amorphous Ga-Zn oxide (Ga:Zn = 5:1), O atom (bonded to 4 Ga; to 3 Ga without the defect; 2.94 Å from the defect) at an O vacancy with one H 2.9 Å away (charge -1; as H on metal; the missing O was bonded to 3 Ga; the metals nearest to the vacant site are Ga at 1.6 Å, Ga at 1.6 Å, Ga at 2.1 Å, Ga at 3.4 Å and Ga at 3.4 Å) | DFT (r2SCAN) (remark: such values missed their lab check; a learned potential made the glass; metals trap two of the electrons; the sign means little, as η is near 1) | quadrupole coupling C_Q of ¹⁷O 2.47 MHz | field-gradient asymmetry η 0.96
amorphous ternary oxide containing indium and gallium in a mole ratio of 2 to 1, O atom (bonded to 2 In and 1 Ga at 1.85 to 2.12 Å), quenched structure 4, no defects | DFT (r2SCAN) (remark: such values missed their lab check; a learned potential made the glass) | quadrupole coupling C_Q of ¹⁷O 5.58 MHz | field-gradient asymmetry η 0.74
amorphous ternary oxide containing gallium and zinc in a mole ratio of 1 to 5, O atom (bonded to 4 Zn; 2.11 Å from the defect) at interstitial H (charge -1; as a hydroxyl; nearest metals Zn at 2.3 Å, Zn at 2.3 Å, Zn at 2.4 Å, Zn at 2.4 Å and Zn at 2.5 Å) | DFT (r2SCAN) (remark: such values missed their lab check; a learned potential made the glass; it may ionize in a larger cell; metals trap two of the electrons, and in HSE06 such forms are almost never as stable as charge +1; includes a lasting rearrangement of the glass) | quadrupole coupling C_Q of ¹⁷O 2.16 MHz | field-gradient asymmetry η 0.45
amorphous ternary oxide containing gallium and zinc in a mole ratio of 2 to 1, O atom (bonded to 2 Ga and 2 Zn; to 1 Ga and 2 Zn without the defect; 3.72 Å from the defect) at interstitial H (charge +1; as a hydroxyl; nearest metals Ga at 2.3 Å, Zn at 2.4 Å, Ga at 2.5 Å, Ga at 2.5 Å and Zn at 2.6 Å) | HSE06 on r2SCAN geometries (remark: such values missed their lab check; a learned potential made the glass) | quadrupole coupling C_Q of ¹⁷O -3.58 MHz
amorphous In-Ga-Zn oxide (In:Ga:Zn = 1:4:1), O atom (bonded to 2 In, 1 Ga and 1 Zn; 3.89 Å from the defect) at an O vacancy holding one H (charge -1; as H on metal; the missing O was bonded to 3 Ga and 1 Zn; nearest metals Ga at 1.5 Å, Ga at 1.8 Å, Zn at 2.2 Å, Ga at 2.4 Å and Zn at 3.4 Å) | HSE06 on r2SCAN geometries (remark: such values missed their lab check; a learned potential made the glass; it may ionize in a larger cell; metals trap two of the electrons, and in HSE06 such forms are almost never as stable as charge +1) | quadrupole coupling C_Q of ¹⁷O 3.78 MHz
amorphous ternary oxide containing gallium and zinc in a mole ratio of 1 to 1, O atom (bonded to 1 Ga and 2 Zn at 1.80 to 1.96 Å) (the higher in coupling of 2 such), quenched structure 7, no defects | DFT (r2SCAN) (remark: such values missed their lab check; a learned potential made the glass) | quadrupole coupling C_Q of ¹⁷O 5.68 MHz | field-gradient asymmetry η 0.52
amorphous ternary oxide containing indium and zinc in a mole ratio of 1 to 5, O atom (neighbours Zn at 1.86 Å (which has 3 O), Zn at 1.95 Å (4 O), Zn at 2.14 Å (4 O), In at 2.17 Å (5 O); 2.46 Å from the defect) at an O vacancy (charge +2; the missing O was bonded to 1 In and 3 Zn; nearest metals Zn at 2.0 Å, Zn at 2.2 Å, Zn at 2.5 Å, In at 2.6 Å and In at 3.3 Å) | DFT (r2SCAN) (remark: such values missed their lab check; a learned potential made the glass) | quadrupole coupling C_Q of ¹⁷O 3.07 MHz | field-gradient asymmetry η 0.32
amorphous In-Ga-Zn oxide (In:Ga:Zn = 2:1:1), O atom (bonded to 4 In; 3.30 Å from the defect) at an O vacancy (charge +2; the missing O was bonded to 2 In and 1 Ga; nearest metals In at 2.0 Å, In at 2.3 Å, Ga at 2.5 Å, In at 3.1 Å and In at 3.4 Å) | HSE06 on r2SCAN geometries (remark: such values missed their lab check; a learned potential made the glass; includes a lasting rearrangement of the glass) | quadrupole coupling C_Q of ¹⁷O 1.95 MHz
amorphous ternary oxide containing indium and gallium in a mole ratio of 1 to 2, O atom (bonded to 1 In and 2 Ga; to 2 In and 2 Ga without the defect; 3.95 Å from the defect) at interstitial H (charge -1; as H on metal; nearest metals In at 1.8 Å, In at 2.0 Å, Ga at 2.7 Å, Ga at 2.9 Å and Ga at 3.0 Å) | HSE06 on r2SCAN geometries (remark: such values missed their lab check; a learned potential made the glass; usually not the lowest form at this charge) | quadrupole coupling C_Q of ¹⁷O 4.06 MHz
amorphous phase of In-Ga-Zn-O with 2:1:2 cation stoichiometry, O atom (bonded to 2 Ga and 1 Zn at 1.83 to 2.00 Å), quenched structure 6, no defects | HSE06 on r2SCAN geometries (remark: such values missed their lab check; a learned potential made the glass) | quadrupole coupling C_Q of ¹⁷O 4.99 MHz
amorphous In-Ga oxide (In:Ga = 1:5), O atom (bonded to 3 Ga; 2.54 Å from the defect) at interstitial H (charge -1; as H on metal; nearest metals Ga at 1.6 Å, In at 2.1 Å, Ga at 3.0 Å, Ga at 3.0 Å and Ga at 3.3 Å) | LAK on r2SCAN geometries (remark: such values missed their lab check; a learned potential made the glass; usually not the lowest form at this charge) | quadrupole coupling C_Q of ¹⁷O 5.56 MHz
amorphous phase of In-Ga-Zn-O with 5:1:3 cation stoichiometry, O atom (bonded to 2 Ga and 1 Zn; 3.90 Å from the defect) at interstitial H (charge -1; as H on metal; nearest metals Zn at 1.7 Å, In at 1.9 Å, Zn at 2.5 Å, Ga at 2.9 Å and In at 3.2 Å) | LAK on r2SCAN geometries (remark: such values missed their lab check; a learned potential made the glass; usually not the lowest form at this charge) | quadrupole coupling C_Q of ¹⁷O 3.17 MHz
amorphous phase of In-Ga-Zn-O with 3:1:1 cation stoichiometry, O atom (bonded to 3 In and 1 Ga; 3.80 Å from the defect) at interstitial H (charge -1; as H on metal; nearest metals Zn at 1.6 Å, In at 2.0 Å, In at 2.7 Å, Ga at 3.1 Å and In at 3.4 Å) | HSE06 on r2SCAN geometries (remark: such values missed their lab check; a learned potential made the glass; usually not the lowest form at this charge) | quadrupole coupling C_Q of ¹⁷O 2.30 MHz
amorphous phase of In-Ga-Zn-O with 2:1:3 cation stoichiometry, O atom (bonded to 1 In and 3 Zn at 1.89 to 2.27 Å), quenched structure 3, no defects | HSE06 on r2SCAN geometries (remark: such values missed their lab check; a learned potential made the glass) | quadrupole coupling C_Q of ¹⁷O 2.02 MHz
amorphous ternary oxide containing indium and zinc in a mole ratio of 1 to 2, O atom (bonded to 1 In and 3 Zn; 3.65 Å from the defect) at an O vacancy (charge 0; the missing O was bonded to 5 Zn; nearest metals Zn at 1.7 Å, Zn at 1.8 Å, Zn at 2.0 Å, Zn at 2.1 Å and Zn at 2.5 Å) | LAK on r2SCAN geometries (remark: such values missed their lab check; a learned potential made the glass; it may ionize in a larger cell) | quadrupole coupling C_Q of ¹⁷O -1.09 MHz
a-Ga2O3, O atom (bonded to 3 Ga; 4.00 Å from the defect) (the lower in coupling of 2 such) at interstitial H (charge -1; as a hydroxyl; nearest metals Ga at 2.4 Å, Ga at 2.6 Å, Ga at 3.0 Å, Ga at 3.4 Å and Ga at 3.4 Å) | DFT (r2SCAN) (remark: such values missed their lab check; a learned potential made the glass; metals trap two of the electrons; includes a lasting rearrangement of the glass) | quadrupole coupling C_Q of ¹⁷O 6.03 MHz | field-gradient asymmetry η 0.14
amorphous phase of In-Ga-Zn-O with 2:3:1 cation stoichiometry, O atom (neighbours Zn at 1.92 Å (which has 4 O), Ga at 1.95 Å (4 O), In at 2.19 Å (5 O), In at 2.46 Å (6 O); 2.85 Å from the defect) at an O vacancy (charge 0; the missing O was bonded to 1 In and 2 Ga; nearest metals Ga at 1.6 Å, In at 1.7 Å, Ga at 2.2 Å, Zn at 2.9 Å and In at 3.1 Å) | LAK on r2SCAN geometries (remark: such values missed their lab check; a learned potential made the glass) | quadrupole coupling C_Q of ¹⁷O -3.03 MHz | field-gradient asymmetry η 0.45
amorphous phase of In-Ga-Zn-O with 1:3:2 cation stoichiometry, O atom (bonded to 2 In, 1 Ga and 1 Zn; 3.53 Å from the defect) at an O vacancy (charge +2; the missing O was bonded to 2 In and 1 Ga; nearest metals In at 2.2 Å, Ga at 2.8 Å, In at 3.0 Å, Zn at 3.2 Å and Ga at 3.3 Å) | DFT (r2SCAN) (remark: such values missed their lab check; a learned potential made the glass) | quadrupole coupling C_Q of ¹⁷O -3.27 MHz | field-gradient asymmetry η 0.85
amorphous ternary oxide containing gallium and zinc in a mole ratio of 1 to 2, O atom (bonded to 3 Ga; 3.54 Å from the defect) at interstitial H (charge +1; as a hydroxyl; nearest metals Zn at 2.5 Å, Ga at 2.5 Å, Zn at 2.6 Å, Zn at 2.9 Å and Zn at 3.1 Å) | LAK on r2SCAN geometries (remark: such values missed their lab check; a learned potential made the glass) | quadrupole coupling C_Q of ¹⁷O 5.20 MHz
amorphous ternary oxide containing indium and zinc in a mole ratio of 1 to 3, O atom (bonded to 1 In and 3 Zn; 3.11 Å from the defect) at an O vacancy holding one H (charge +1; as H on metal; the missing O was bonded to 4 Zn; nearest metals Zn at 1.9 Å, Zn at 2.0 Å, Zn at 2.1 Å, Zn at 2.7 Å and Zn at 3.4 Å) | HSE06 on r2SCAN geometries (remark: such values missed their lab check; a learned potential made the glass) | quadrupole coupling C_Q of ¹⁷O -3.29 MHz
amorphous ternary oxide containing indium and gallium in a mole ratio of 3 to 1, O atom (bonded to 4 In at 2.10 to 2.44 Å), quenched structure 7, no defects | HSE06 on r2SCAN geometries (remark: such values missed their lab check; a learned potential made the glass) | quadrupole coupling C_Q of ¹⁷O 2.99 MHz
amorphous In-Ga-Zn oxide (In:Ga:Zn = 3:2:1), O atom (bonded to 3 In and 1 Zn; 3.64 Å from the defect) at an O vacancy (charge +2; the missing O was bonded to 1 In, 1 Ga and 1 Zn; nearest metals Ga at 2.1 Å, Zn at 2.1 Å, In at 2.2 Å, Ga at 3.1 Å and Ga at 3.3 Å) | LAK on r2SCAN geometries (remark: such values missed their lab check; a learned potential made the glass) | quadrupole coupling C_Q of ¹⁷O 2.32 MHz
amorphous ternary oxide containing indium and zinc in a mole ratio of 2 to 1, O atom (bonded to 3 In; 3.25 Å from the defect) at an O vacancy (charge +2; the missing O was bonded to 1 In and 3 Zn; nearest metals Zn at 1.8 Å, Zn at 2.0 Å, In at 2.7 Å, Zn at 2.7 Å and In at 3.3 Å) | DFT (r2SCAN) (remark: such values missed their lab check; a learned potential made the glass) | quadrupole coupling C_Q of ¹⁷O -3.63 MHz | field-gradient asymmetry η 0.26
amorphous InGaZnO4 quenched at 270 K/ps, O atom (bonded to 1 In and 2 Ga; 3.00 Å from the defect) at interstitial H (charge +1; as a hydroxyl; nearest metals Ga at 2.4 Å, Zn at 2.5 Å, Ga at 3.2 Å, Ga at 3.3 Å and In at 3.4 Å) | HSE06 on r2SCAN geometries (remark: such values missed their lab check; a learned potential made the glass) | quadrupole coupling C_Q of ¹⁷O 5.85 MHz